Calculated properties

According to r2SCAN meta-GGA, CuBe (Pm-3m) (in tension along [110], other stresses relaxed) (remark: this method missed its lab check; in r2SCAN an instability sets in before the peak) has an ideal tensile strength (first peak of the true stress) of 31.6 GPa and a ratio of the ideal strength to the Young's modulus of 0.144. At the r2SCAN meta-GGA level, tetragonal Al3Nb (I4/mmm) (D022, uniaxial [100] tension under a fixed hydrostatic tension of 2 GPa, all other stress components relaxed, stress and strain taken as increments from the hydrostatic state) (remark: not checked against measurements; in r2SCAN an instability sets in before the peak) shows an ideal tensile strength (first peak of the true stress) of 23.8 GPa and an engineering tensile strain at the peak stress of 15.7 %. At the GGA-PBEsol level, an ordered alloy with P substituting for 1 of 16 Cu atoms in Cu (Fm-3m) (neutral Cu15P cell of space group Im-3m, uniaxial tension along [110], other stress components relaxed) (remark: not checked against measurements; earlier instabilities weren't tested) shows an ideal tensile strength (first peak of the true stress) of 4.72 GPa, an engineering tensile strain at the peak stress of 7.5 % and a change in the ideal tensile strength from the pure host's of -16.9 %. According to RPBE, cubic BAs (F-43m) (uniaxial tension along [111] superimposed on a constant hydrostatic tensile stress of 2 GPa, other stress components relaxed, stress and strain relative to the hydrostatic state) (remark: not checked against measurements) has an ideal tensile strength (first peak of the true stress) of 22.5 GPa and an engineering tensile strain at the peak stress of 13.8 %. According to r2SCAN meta-GGA, an ordered alloy with Sb on 1 of 8 P sites in InP (F-43m) (neutral In8P7Sb cell of symmetry F-43m, in tension along [111], other stresses relaxed) (remark: not checked against measurements; earlier instabilities weren't tested) has an ideal tensile strength (first peak of the true stress) of 11.2 GPa, an engineering tensile strain at the peak stress of 15 % and a change in the ideal tensile strength from the pure host's of -11.1 %. According to GGA-PBEsol, an ordered alloy with Cr substituting for 1 of 16 W atoms in W (Im-3m) (W15Cr cell in Pm-3m, no net charge, uniaxial-stress tension in [100], other stress components zero) (remark: not checked against measurements; earlier instabilities weren't tested) has an ideal tensile strength (first peak of the true stress) of 28.9 GPa, an engineering tensile strain at the peak stress of 12.5 % and a change in the ideal tensile strength from the pure host's of -3.0 %. At the GGA-PBEsol level, cubic SrF2 (Fm-3m) (CaF2-type, under uniaxial tensile stress along [100]) (remark: the same calculation in r2SCAN missed its lab check; in r2SCAN an instability sets in before the peak) shows an ideal tensile strength (first peak of the true stress) of 34.1 GPa. At the HSE06 on r2SCAN geometries level, cubic BeSe (F-43m) (tensile loading in the [100] direction, uniaxial stress state) (remark: the same calculation in r2SCAN missed its lab check; in r2SCAN an instability sets in before the peak) shows an ideal tensile strength (estimated at r2SCAN's peak strain) of 37.4 GPa. At the HSE06 on r2SCAN geometries level, GeTe (R3m) (polar rhombohedral structure, in tension along [2-1-10], other stresses relaxed) (remark: the same calculation in r2SCAN missed its lab check; a rough estimate, from a coarse k-mesh; in r2SCAN an instability sets in before the peak) shows an ideal tensile strength (estimated at r2SCAN's peak strain) of 8.37 GPa. According to GGA-PBEsol, WSi2 (I4/mmm) (C11b structure, in tension along [111], other stresses relaxed) (remark: the same calculation in r2SCAN missed its lab check; in r2SCAN an instability sets in before the peak) has an ideal tensile strength (first peak of the true stress) of 40.4 GPa. At the GGA-PBEsol level, Ag (Fm-3m) (in tension along [211], other stresses relaxed) (remark: the same calculation in r2SCAN missed its lab check; in r2SCAN an instability sets in before the peak) shows an ideal tensile strength (first peak of the true stress) of 8.07 GPa. According to r2SCAN meta-GGA, an ordered alloy with Hf on 1 of 8 Ti sites in TiN (Fm-3m) (neutral Ti7HfN8 cell of symmetry Fm-3m, in tension along [100], other stresses relaxed) (remark: not checked against measurements; earlier instabilities weren't tested; the pure host has one before its peak) has an ideal tensile strength (first peak of the true stress) of 33.1 GPa, an engineering tensile strain at the peak stress of 13.8 % and a change in the ideal tensile strength from the pure host's of -2.7 %. At the RPBE level, an ordered alloy with Nb on 1 of 16 Mo sites in Mo (Im-3m) (neutral Mo15Nb cell of symmetry Pm-3m, in tension along [100], other stresses relaxed) (remark: not checked against measurements; earlier instabilities weren't tested) shows an ideal tensile strength (first peak of the true stress) of 27.1 GPa and an engineering tensile strain at the peak stress of 12.5 %. At the r2SCAN meta-GGA level, CdTe (F-43m) (in tension along [211], other stresses relaxed) (remark: this method missed its lab check) shows an ideal tensile strength (first peak of the true stress) of 6.33 GPa and a ratio of the ideal strength to the Young's modulus of 0.159. At the GGA-PBEsol level, an ordered alloy with Ca substituting for 1 of 16 Ru atoms in Ru (P63/mmc) (cell formula Ru15Ca, SG P-6m2, charge 0, tensile axis [0001], other σij = 0) (remark: not checked against measurements; earlier instabilities weren't tested; the pure host has one before its peak) shows an ideal tensile strength (first peak of the true stress) of 30.6 GPa, an engineering tensile strain at the peak stress of 17.5 % and a change in the ideal tensile strength from the pure host's of -35.7 %. According to RPBE, cubic AlFe (Pm-3m) (tensile loading in the [111] direction, uniaxial stress state) (remark: the same calculation in r2SCAN missed its lab check; in r2SCAN an instability sets in before the peak) has an ideal tensile strength (first peak of the true stress) of 26.1 GPa. According to r2SCAN meta-GGA, cubic InAs (F-43m) ([100] tensile test at a constant confining pressure of 8 GPa, other stresses relaxed, stress and strain measured from the hydrostatically compressed state) (remark: not checked against measurements; in r2SCAN an instability sets in before the peak) has an ideal tensile strength (first peak of the true stress) of 18.1 GPa and an engineering tensile strain at the peak stress of 30 %. According to RPBE, hexagonal ZnO (P63mc) (hexagonal wurtzite, hydrostatic pressure held at 8 GPa, stretched along [2-1-10], other stresses kept at their hydrostatic values, stress and strain zeroed after pressurization) (remark: not checked against measurements) has an ideal tensile strength (first peak of the true stress) of 12.4 GPa and an engineering tensile strain at the peak stress of 16.2 %. According to HSE06 on r2SCAN geometries, ZnTe (F-43m) (in tension along [111], other stresses relaxed) (remark: the same calculation in r2SCAN missed its lab check) has an ideal tensile strength (estimated at r2SCAN's peak strain) of 7.29 GPa. According to r2SCAN meta-GGA, tetragonal Mo5Si3 (I4/mcm) (W5Si3 structure, under uniaxial tensile stress along [100]) (remark: this method missed its lab check) has an ideal tensile strength (first peak of the true stress) of 25.1 GPa and a ratio of the ideal strength to the Young's modulus of 0.069. According to RPBE, a perfect crystal of CsCl-type RhAl (uniaxially strained normal to (111) at 0 K, clamped laterally, no shear deformation, smallest cell, slip suppressed by construction) (remark: not checked against measurements) has an ideal tensile strength (the highest normal stress) of 25.5 GPa. According to GGA-PBEsol, interstitial B at the Σ9 (221)[1-10] symmetric tilt grain boundary in CsCl-type NiAl (one B atom per 0.25 nm² of boundary, pulled along its normal at 0 K with the lateral lattice held, 56-site bicrystal 4.0 Å across at its narrowest with boundaries 14 Å apart) (remark: not checked against measurements; a lower structure of the boundary may exist; a rearranged structure's, as it gave way in part first, so it may depend much on the loading steps; usually a few % past an instability) has an ideal tensile strength (the highest normal stress) of 19.4 GPa. According to GGA-PBEsol, the (11-21)[1-100] symmetric tilt grain boundary in hcp Ti (cutoff 450 eV, 36-site bicrystal, shortest transverse dimension 5.1 Å, GBs spaced 13 Å, strained in tension along the normal at 0 K with transverse lattice vectors frozen) (remark: not checked against measurements; a lower structure of the boundary may exist; the cell's two boundaries interact; usually a few % past an instability) has an ideal tensile strength (the highest normal stress) of 19.0 GPa.